Simulation summary

According to rev-vdW-DF2, PNO2H6 in C2/m (remark: doubtful) has a lattice constant a of 7.516 Å and a mean distance from the H site to its first shell of neighbours of 1.438 Å.

At the DFT (PBEsol) level, Cl$_{6}$Fr$_{2}$Te in Fm$\bar{3}$m, cubic ((110) in-plane biaxial strain of +2.4%, no out-of-plane cell relaxation) shows an onset of strong absorption (10 per μm) of 2.960 eV, a reflectance at 589 nm of 14.71 %, a refractive index at 589 nm of 2.244, an extinction coefficient at 589 nm of 0.000, a refractive index at 193 nm of 1.436 and an extinction coefficient at 193 nm of 0.145.

According to CHGNet 0.3.0 (machine-learned potential), BaFeO$_{6}$Sc$_{2}$ in R$\bar{3}$, rhombohedral has an elastic constant C44 of 21.15 GPa, a Poisson's ratio (Hill average) of 0.313, a longitudinal speed of sound in a polycrystal of 5.616 km/s, a transverse speed of sound in a polycrystal of 2.931 km/s and an elastic Debye temperature of 402.1 K.

At the HSE06+D3(BJ) level, Au$_{2}$GeSe$_{3}$ in Cmc2$_{1}$, orthorhombic (+1.5% biaxial strain parallel to (100)) shows a theoretical band gap of 1.6 eV.